Simulation summary

Q: What does DFT-HSE06 give for Cu2CdO4 (space group I41/a)?
A: The HSE06 lattice thermal conductivity in the a direction at 300 K from the phonon BTE is 6.14 W m⁻¹ K⁻¹, the κ_ph,b (300 K, HSE06 BTE) is 6.14 W m⁻¹ K⁻¹, the HSE06 κ_ph(300 K) along the crystallographic c axis from the Peierls–Boltzmann equation is 8.95 W m⁻¹ K⁻¹, the mean free path above which phonons carry half of the heat at 300 K (Boltzmann transport, HSE06) is 32.3 nm, the isotopically pure mean κ_L at 300 K (HSE06, BTE) is 7.16 W m⁻¹ K⁻¹ and the proportion of heat-carrying phonon scattering due to 4-phonon interactions at 300 K (Peierls-Boltzmann equation, HSE06 hybrid functional) is 7.0 %.

Task: estimate the DFT-HSE06 result for AlGa3P4 (space group P-43m).
Answer: HSE06 lattice thermal conductivity in the a direction at 300 K from the phonon BTE 62.15 W m⁻¹ K⁻¹, κ_ph,b (300 K, HSE06 BTE) 62.15 W m⁻¹ K⁻¹, HSE06 κ_ph(300 K) along the crystallographic c axis from the Peierls–Boltzmann equation 62.15 W m⁻¹ K⁻¹, mean free path above which phonons carry half of the heat at 300 K (Boltzmann transport, HSE06) 868.6 nm, isotopically pure mean κ_L at 300 K (HSE06, BTE) 64.34 W m⁻¹ K⁻¹ and proportion of heat-carrying phonon scattering due to 4-phonon interactions at 300 K (Peierls-Boltzmann equation, HSE06 hybrid functional) 8.5 %

Q: What does DFT-HSE06 give for ZnCd4Te5 (space group R3m)?
A: The HSE06 lattice thermal conductivity in the a direction at 300 K from the phonon BTE is 4.66 W m⁻¹ K⁻¹, the κ_ph,b (300 K, HSE06 BTE) is 4.66 W m⁻¹ K⁻¹, the HSE06 κ_ph(300 K) along the crystallographic c axis from the Peierls–Boltzmann equation is 4.48 W m⁻¹ K⁻¹, the mean free path above which phonons carry half of the heat at 300 K (Boltzmann transport, HSE06) is 129.2 nm, the isotopically pure mean κ_L at 300 K (HSE06, BTE) is 4.66 W m⁻¹ K⁻¹ and the proportion of heat-carrying phonon scattering due to 4-phonon interactions at 300 K (Peierls-Boltzmann equation, HSE06 hybrid functional) is 20.0 %.

Q: What does DFT-HSE06 give for perovskite strontium germanate?
A: The HSE06 lattice thermal conductivity in the a direction at 300 K from the phonon BTE is 8.69 W m⁻¹ K⁻¹, the κ_ph,b (300 K, HSE06 BTE) is 8.69 W m⁻¹ K⁻¹, the HSE06 κ_ph(300 K) along the crystallographic c axis from the Peierls–Boltzmann equation is 8.69 W m⁻¹ K⁻¹, the mean free path above which phonons carry half of the heat at 300 K (Boltzmann transport, HSE06) is 5.1 nm, the isotopically pure mean κ_L at 300 K (HSE06, BTE) is 8.76 W m⁻¹ K⁻¹ and the proportion of heat-carrying phonon scattering due to 4-phonon interactions at 300 K (Peierls-Boltzmann equation, HSE06 hybrid functional) is 11.9 %.

Task: estimate the DFT-HSE06 result for CdMg2Se3 (space group Cc).
Answer: HSE06 lattice thermal conductivity in the a direction at 300 K from the phonon BTE 6.52 W m⁻¹ K⁻¹, κ_ph,b (300 K, HSE06 BTE) 5.68 W m⁻¹ K⁻¹, HSE06 κ_ph(300 K) along the crystallographic c axis from the Peierls–Boltzmann equation 6.48 W m⁻¹ K⁻¹, mean free path above which phonons carry half of the heat at 300 K (Boltzmann transport, HSE06) 138.5 nm, isotopically pure mean κ_L at 300 K (HSE06, BTE) 6.33 W m⁻¹ K⁻¹ and proportion of heat-carrying phonon scattering due to 4-phonon interactions at 300 K (Peierls-Boltzmann equation, HSE06 hybrid functional) 14.0 %

Task: estimate the DFT-HSE06 result for ZnBeGe2As4 (space group I-42m).
Answer: HSE06 lattice thermal conductivity in the a direction at 300 K from the phonon BTE 32.39 W m⁻¹ K⁻¹, κ_ph,b (300 K, HSE06 BTE) 32.39 W m⁻¹ K⁻¹, HSE06 κ_ph(300 K) along the crystallographic c axis from the Peierls–Boltzmann equation 24.58 W m⁻¹ K⁻¹, mean free path above which phonons carry half of the heat at 300 K (Boltzmann transport, HSE06) 279.8 nm, isotopically pure mean κ_L at 300 K (HSE06, BTE) 31.38 W m⁻¹ K⁻¹ and proportion of heat-carrying phonon scattering due to 4-phonon interactions at 300 K (Peierls-Boltzmann equation, HSE06 hybrid functional) 8.0 %

Task: estimate the DFT-HSE06 result for triclinic magnesium pyroborate.
Answer: HSE06 lattice thermal conductivity in the a direction at 300 K from the phonon BTE 10.09 W m⁻¹ K⁻¹, κ_ph,b (300 K, HSE06 BTE) 9.09 W m⁻¹ K⁻¹, HSE06 κ_ph(300 K) along the crystallographic c axis from the Peierls–Boltzmann equation 8.95 W m⁻¹ K⁻¹, mean free path above which phonons carry half of the heat at 300 K (Boltzmann transport, HSE06) 28.3 nm, isotopically pure mean κ_L at 300 K (HSE06, BTE) 9.62 W m⁻¹ K⁻¹ and proportion of heat-carrying phonon scattering due to 4-phonon interactions at 300 K (Peierls-Boltzmann equation, HSE06 hybrid functional) 9.1 %

Q: What does DFT-HSE06 give for KHo2CuSe4 (space group Cmcm)?
A: The HSE06 lattice thermal conductivity in the a direction at 300 K from the phonon BTE is 2.57 W m⁻¹ K⁻¹, the κ_ph,b (300 K, HSE06 BTE) is 1.31 W m⁻¹ K⁻¹, the HSE06 κ_ph(300 K) along the crystallographic c axis from the Peierls–Boltzmann equation is 1.42 W m⁻¹ K⁻¹, the mean free path above which phonons carry half of the heat at 300 K (Boltzmann transport, HSE06) is 25.9 nm, the isotopically pure mean κ_L at 300 K (HSE06, BTE) is 1.78 W m⁻¹ K⁻¹ and the proportion of heat-carrying phonon scattering due to 4-phonon interactions at 300 K (Peierls-Boltzmann equation, HSE06 hybrid functional) is 13.0 %.